Computed values

| Formula | Symmetry | Case | Method | Remark | Result |
|---|---|---|---|---|---|
| SrCaO4 | C2/m | (010) surface, 7.1 Å film | HSE06 | - | IP 4.40 eV |
| MgCd2Se3 | C2/m | - | r2SCAN+rVV10 | doubtful: it includes the strain energy of another functional's geometry | formation enthalpy -0.91 eV atom⁻¹ |
| L12 VPd$_{3}$ | - | Rh$_{\mathrm{V}}$ center, 1 in every 8 substituted | optB88-vdW | - | D(E) averaged from about 0.4 eV below to about 0.4 eV above E$_{F}$ 1.165 states/eV per atom; spin polarisation near the Fermi level 44.23 %; largest local magnetic moment (spin contribution) 1.388 μ_B |
| rhombohedral SrAg$_{6}$F$_{8}$ | R-3 | - | HSE06 | - | calculated largest energy gap near the Fermi level 2.302 eV; calculated E$_{LUMO}$ − E$_{HOMO}$ 2.302 eV |
| trigonal Bi$_{3}$TeS$_{2}$ | P-3m1 | - | SCAN+rVV10 | - | calculated E$_{LUMO}$ − E$_{HOMO}$ 0.000 eV |
| Ta3Mo5 | I4mm | - | LDA | doubtful: it includes the strain energy of another functional's geometry | formation enthalpy -0.12 eV atom⁻¹ |
| trigonal ZrPdAs | P31m | Ti$_{\mathrm{Zr}}$ center, 1 in every 9 substituted | r2SCAN-L | - | substitution energy 0.68 eV |
| orthorhombic CsRbSr$_{2}$Cl$_{6}$ | Cmmm | - | r²SCAN | doubtful | harmonic mean of the directional hole effective masses 1.667 mₑ |
| orthorhombic HfTi$_{5}$Ga$_{6}$ | Immm | - | SevenNet-0 (machine-learned potential) | - | Voigt–Reuss–Hill shear modulus 18.99 GPa; E$_{Hill}$ 54.08 GPa; VRH Poisson's ratio 0.424; polycrystalline longitudinal sound velocity 4.482 km/s; shear sound speed (polycrystalline) 1.628 km/s; Debye temperature (elastic) 217.8 K |
| triclinic HgTeCl | P-1 | - | rVV10 | - | lowest zone-center optical phonon frequency (negative if imaginary) 29.44 cm⁻¹ |
| TiNbZn2 | P4/mmm | neutral N interstitial, 32-atom cell, from the pure elements | HSE06 | doubtful: it includes the strain energy of another functional's geometry | ΔE$_{f}$ -1.80 eV |
| rhombohedral Ga$_{3}$Al$_{5}$P$_{7}$As | R3m | neutral Va$_{\mathrm{Ga}}$ center (site 2 of 3), 48-atom simulation cell, with respect to the elemental phases | PBEsol | - | ΔE$_{f}$ 4.56 eV |